Calculated properties

1. TaW2Nb in C2/m: SevenNet-l3i5 (machine-learned potential) formation energy from the elements -0.07 eV per atom
2. orthorhombic Cu2Si2S3O3 in #25: r2SCAN+D3(BJ) formation energy from the elements -1.16 eV per atom
3. 2H-vanadium(IV) selenide: RPA@PBEsol (remark: doubtful: it includes the strain energy of another functional's geometry) formation energy from the elements -0.78 eV per atom
4. tetragonal NiGaAs in #129: r2SCAN formation energy from the elements -0.17 eV per atom
5. hexagonal BaAuSn in #187: LDA formation energy from the elements -0.73 eV per atom
6. Hf3Se5Te in R3: rev-vdW-DF2 formation energy from the elements -1.29 eV per atom
7. monoclinic GaAlNSb in #9: PET-OMat-S (machine-learned potential) formation energy from the elements -0.26 eV per atom
8. cubic CdAl2 in #225: PET-OMat-S (machine-learned potential) formation energy from the elements 0.25 eV per atom
9. ScHfO in P4/nmm: r2SCAN+rVV10 formation energy from the elements -2.12 eV per atom
10. α-Sr2CrO4: PBEsol formation energy from the elements -2.63 eV per atom
11. tetragonal Pb4CdTe5 in #87: TM formation energy from the elements -0.36 eV per atom
12. orthorhombic MgAuAl in #63: optB88-vdW (remark: doubtful: it includes the strain energy of another functional's geometry) formation energy from the elements -0.44 eV per atom
13. Mg6ZrO8 in Fm-3m: HSE06 (remark: doubtful: it includes the strain energy of another functional's geometry) formation energy from the elements -2.83 eV per atom
14. SrZnInGe2 in Imm2: r2SCAN formation energy from the elements -0.32 eV per atom
15. Ca2PbWO6 in C2/m: HSE06 formation energy from the elements -2.31 eV per atom
16. HgZn4S4Se in Imm2: r2SCAN+rVV10 (remark: doubtful: it includes the strain energy of another functional's geometry) formation energy from the elements -0.82 eV per atom
17. TiAg2In in Fm-3m: r2SCAN formation energy from the elements -0.01 eV per atom
18. tetragonal TaTi2Mo5 in #139: r2SCAN formation energy from the elements -0.10 eV per atom
19. Pb4CdSe2Te3 in R3m: r2SCAN+rVV10 formation energy from the elements -0.54 eV per atom
20. Ti3C2 in C2/m: PBEsol formation energy from the elements -0.87 eV per atom
21. delafossite palladium cobalt oxide in #166: r2SCAN formation energy from the elements -1.08 eV per atom
22. rhombohedral BaPdZn2 in #166: SCAN (remark: doubtful: it includes the strain energy of another functional's geometry) formation energy from the elements -0.47 eV per atom
23. trigonal ordered SiSe0.5S1.5 in #164: r2SCAN+D4 formation energy from the elements -0.62 eV per atom
24. monoclinic LaBrI2 in #11: PET-OMat-S (machine-learned potential) formation energy from the elements -1.84 eV per atom
25. tetragonal AgCd2GaSe4 in #121: PBEsol formation energy from the elements -0.48 eV per atom
26. monoclinic Zn2ZrTiN4 in #10: PET-MAD-S 1.6 (machine-learned potential) formation energy from the elements -1.03 eV per atom
27. tetragonal Na2CdSbH in #123: r2SCAN formation energy from the elements -0.28 eV per atom
28. Ge2SnS3Se3 in P3m1: LDA (remark: doubtful: it includes the strain energy of another functional's geometry) formation energy from the elements -0.29 eV per atom
29. cubic K2HfRuO6 in #225: MACE-MPA-0 (machine-learned potential) formation energy from the elements -2.09 eV per atom
30. tetragonal WTa2Al in #131: HSE06 (remark: doubtful: it includes the strain energy of another functional's geometry) formation energy from the elements -0.13 eV per atom
31. CaInO2I in C2/m: LDA formation energy from the elements -2.19 eV per atom
32. cubic TiPd3Si8 in #221: SevenNet-0 (machine-learned potential) formation energy from the elements -0.22 eV per atom